Calculated properties

- substitutional Nb at the Ni site 4.0 Å below the Ni/Si-terminated NiSi(111) surface, crystal axes b, a, c in order of increasing length: RPBE on rescaled rev-vdW-DF2 geometries (remark: the same calculation in rev-vdW-DF2 missed its lab check on pure metals) formation energy of substitutional Nb on the Ni site, referenced to solid Nb and ferromagnetic solid Ni 1.51 eV
- substitutional Pt at the Al site 2.1 Å below the Al/Ni-terminated NiAl(110) surface: r²SCAN+rVV10 on rescaled rev-vdW-DF2 geometries (remark: the same calculation in rev-vdW-DF2 missed its lab check on pure metals) reaction energy ΔE for host + Pt(s) → Pt-substituted host + Al(s) 0.95 eV, segregation energy E_seg with respect to the same type of site at a depth of 4.2 Å (negative if this site is favoured) 0.17 eV
- substitutional C on one Si site 1.4 Å below the Si-terminated NiSi2(111) surface, C moves off-site on relaxation: BEEF-vdW on rescaled rev-vdW-DF2 geometries (remark: the same calculation in rev-vdW-DF2 missed its lab check on pure metals; metastable, as a structure with a displaced host atom lies lower) ΔE_sub for C replacing Si, with μ(C) = E(CH4, gas) − 2 E(H2, gas) and μ(Si) = E(solid Si) per atom 4.66 eV
- B-doped Mo(111) (one substitutional dopant, site 2.5 Å below the surface): r²SCAN+rVV10 on rescaled rev-vdW-DF2 geometries (remark: the same calculation in rev-vdW-DF2 missed its lab check on pure metals) energy change on replacing one molybdenum atom with boron drawn from gaseous BH3 less 3/2 H2, the removed atom going to solid molybdenum 0.14 eV, segregation energy E_seg with respect to the same type of site at a depth of 5.2 Å (negative if this site is favoured) -1.28 eV